Computed values

W2MoReS8 (P-6m2)
functional: r2SCAN meta-GGA
calculated band gap Eg: 0.00 eV

TaNb2AsO10 (Pm), at 4 GPa
functional: r2SCAN meta-GGA
maximum distance from Ta to its first-shell neighbors: 2.189 Å
volume strain εV: -2.270 %

monoclinic Mo₂Sn₂S₅Se₃ (No. 8)
functional: rev-vdW-DF2
heat of formation: -0.46 eV per atom

tetragonal BaNiS₂ (No. 129)
functional: r2SCAN meta-GGA
N(E) within ~0.2 eV of EF: 0.410 states/eV per atom

MoO2Br2, sheet, -0.5% biaxial strain in its plane
functional: DFT (PBEsol)
electron affinity (EA): 5.66 eV

rhombohedral YInN₂ (No. 166)
functional: DFT (PBEsol)
lowest q = 0 optical phonon frequency ν_opt (minus sign if imaginary): 108.5 cm^-1
mean electronic dielectric constant ε∞: 8.817

monoclinic ordered Ge₀.₂₅Si₀.₇₅O₂ (No. 12), (001) plane strained biaxially by -1.6%
functional: rigid-ion Morse (force field)
remark: without LO-TO splitting
highest-frequency Γ mode without LO–TO splitting: 1046 cm^-1

cubic BaCdMgTeO₆ (No. 216)
functional: PBE+D3(BJ)
average volume per atom: 13.1 Å3/atom

trigonal TaBGe₂ (No. 156)
functional: DFT (PBEsol)
heat of formation: 0.28 eV per atom

hexagonal WSiC₂ (No. 186)
functional: DFT (PBEsol)
remark: doubtful: it includes the strain energy of another functional's geometry
heat of formation: 0.31 eV per atom

monoclinic Ge₂Sb₂Te₅ (No. 8), -2.4% uniaxial strain parallel to [001]
functional: HSE06 hybrid DFT
calculated band gap Eg: 0.00 eV
observed: unstrained Ge2Sb2Te5 (amorphous): optical gap = 0.7 eV (approximate)

calcite LuBO3 (R-3c), +1% biaxial strain in the (0001) plane
functional: DFT (PBEsol)
harmonic average of the effective mass of holes over crystal directions: 1.275 m_e
energy difference ΔE with respect to the unstrained lattice: 1.780 meV/atom
mean in-plane normal stress in the tension-positive convention: 2.752 GPa